Calculated properties

At the r2SCAN+rVV10 level, a C atom (in C5H16NSi, which has no bond to the surface; bonded to 3 H and Si; C-Si 1.87 Å) of reacted SiMe3(NMe2) (turned into C5H16NSi (with H from the slab, with no bond to the surface)) on GaN(0001) surface with 3/4 of the topmost Ga atoms terminated by OH and the remaining 1/4 by H2O (surface concentration Γ = 0.95 nm⁻²) (remark: the slab has an unscreened polarization field; the surface is metastable, as it has a lower form; other products may be lower) shows a d(C–H) of 1.09 Å and a z coordinate relative to the highest non-hydrogen atom of the slab without adsorbate of 5.1 Å.
At the ωB97M-V/C-PCM//B3LYP-D4 level, H2O2/HF-mediated oxidation of the Ge-Ge bond of GeH2(OH)-GeH3 (cluster model for Ge) in water (3 extra waters included explicitly, relative to the preassociated etchant at 1 M, multistep oxidation path) (remark: this method missed its lab check; probably too high, as this functional overestimates saddles with a long O-O bond) shows a Gibbs energy of the second transition state relative to the separated reactants (Ge-F forms, Ge-O forms, Ge-Ge breaks, O-O breaks and H transfer, 25 °C) of 123.1 kJ/mol.
According to LDA, Al/F co-substituted polar orthorhombic Hf0.5Zr0.5O2, Al at 6.25% of the cation sublattice and F at 3.12% of the anion sublattice (stress-free, single Hf15Zr15Al2O62F2 special quasirandom structure, collective polarization reversal through the Pbcm intermediate with oxygen crossing the cation planes) (remark: the same calculation in r2SCAN+rVV10 missed its lab check; real films switch at far lower fields) has an Ec,int from the path's maximum slope, forward direction of 14.1 MV/cm and an intrinsic coercive field from max. dE/dP along the path, backward switching of 14.0 MV/cm.
According to r²SCAN, Zr-doped rocksalt ZnO with Zr on 2.08% of cation sites and charge-compensating cation vacancies on 2.08% (fully relaxed Zn46ZrO48 supercell, one special quasi-random structure) (remark: the same calculation in r2SCAN+rVV10 missed its lab check) has a relative energy with respect to the wurtzite phase of 164.6 meV per formula unit.
At the rev-vdW-DF2//r2SCAN+rVV10 level, the reaction Hf(C2H5)3* + F* + C2H6(g) → Hf(C2H5)4* + HF(g) at a top Hf atom (originally bonded to 6 F) on HfF4 surface with (-111) orientation (1.78 nm² supercell) (remark: not checked against measurements) shows a reaction energy for uptake of the ligand of 2.97 eV.
At the HSE06 at r2SCAN's lattice level, Al_Si-B_Si in β-carborundum (3C structure, net charge -1, Cs-symmetric geometry) shows a mean B–C distance (defect B to 3 C neighbours) of 1.718 Å.
At the optB88-vdW//rev-vdW-DF2 level, splitting of chemisorbed AlH2Cl into adsorbed AlHCl and a hydrogen adatom on Al-terminated NiAl(100) (remark: this method puts whole depositions too far uphill) shows a ΔE of reaction with adsorbates at infinite separation of -0.17 eV.
At the r2SCAN+rVV10 level, the reaction O-H* + GeBr4 → O-GeBr3* + HBr (first ligand exchange) on hydroxylated α-Al2O3(0001) surface bearing 15.3 bridging OH per nm² (cell area 1.37 nm²) shows a calculated thin-slab band gap including surface states before the reaction of 4.97 eV and a calculated thin-slab band gap including surface states after the reaction and removal of any gaseous product of 2.79 eV.
At the r²SCAN level, a suspended 1.09 nm diameter [100]-oriented nanowire of diplatinum silicide [I4/mmm] (24-atom Pt16Si8 repeat unit, axial transport at 300 K) (remark: not checked against measurements) shows a Sharvin conductance at a Fermi-level offset of -0.2 eV of 7.70 G₀, a Sharvin conductance at a Fermi-level offset of -0.1 eV of 7.16 G₀, a Sharvin conductance at a Fermi-level offset of +0.1 eV of 6.08 G₀ and a Sharvin conductance at a Fermi-level offset of +0.2 eV of 5.02 G₀.
According to RPBE//rev-vdW-DF2, the reaction Mo((CH3)3CN)2Cl2* → Mo(CH3C(CH2)(CH3)N)((CH3)3CN)Cl2* + H* on Mo(110) precovered with 11.4 Si per nm² (1.75 nm² cell) (remark: the surface itself rearranges) has an Ea,app (from the gas-phase reactant) of 2.11 eV.
According to r²SCAN, an O atom (bonded to 3 In and 1 Ga; 2.85 Å from the defect) at an O vacancy holding one H (charge -1; as H on metal; the missing O was bonded to 2 In and 2 Ga; nearest metals Ga at 2.3 Å, In at 2.3 Å, Ga at 2.5 Å, In at 2.7 Å and Ga at 2.8 Å) in amorphous ternary oxide containing indium and gallium in a mole ratio of 1 to 1 (remark: such values missed their lab check; a learned potential made the glass; it may ionize in a larger cell; metals trap two of the electrons, and in HSE06 such forms are almost never as stable as charge +1) has a ¹⁷O QCC (C_Q) of -3.36 MHz and an electric-field-gradient (EFG) asymmetry η of 0.62.
At the CCSD(T)//ωB97X-D3(BJ) level, the gas-phase DEA pathway of SnCl4(PH3) with SnCl4⁻ as the ionic fragment and PH3 as the neutral fragment (remark: not checked against measurements) shows a 0 K thermochemical threshold energy of -2.30 eV.